Simulation summary

HSE06 gives triclinic La3InSn3 (P-1, no. 2) a density of states within about 0.4 eV of the Fermi level of 0.531 states/eV per atom.